{"formula": "WNi2", "sg": "I4/mmm", "xc": "MS-PBEl", "ΔE_f [eV atom⁻¹]": -0.01}
{"formula": "C12H24N2Te2", "sg": "P-1", "xc": "HSE06+D3", "remark": "doubtful", "directional harmonic mean hole mass ⟨1/m_h*⟩⁻¹ [m_0]": 2.539}
{"formula": "SnSi2O6", "sg": "C222", "xc": "PBE0@PBE", "calculated energy band gap [eV]": 5.98}
{"formula": "WMoC", "sg": "Pca21", "xc": "DFT (PBEsol)", "calculated energy band gap [eV]": 0.00}
{"formula": "HgWO4", "sg": "Cmcm", "xc": "DFT (r2SCAN)", "remark": "doubtful: two programs disagree under PBEsol", "relative energy E_rel (reference: I41/a structure) [meV atom⁻¹]": 7.98}
{"formula": "In5AlAs6", "sg": "Pm", "xc": "PET-MAD-S 1.6 (machine-learned potential)", "wavenumber of the lowest-lying optical phonon at the Brillouin zone centre (negative if imaginary) [1/cm]": 40.39}
{"formula": "MnPd8", "sg": "I4/mmm", "case": "spins alternating (110) planes", "xc": "DFT (r2SCAN)", "net spin moment [μB per atom]": 0.00}
{"formula": "CaNiO3", "sg": "Pm-3m", "xc": "hybrid DFT (HSE06)", "calculated energy band gap [eV]": 0.00}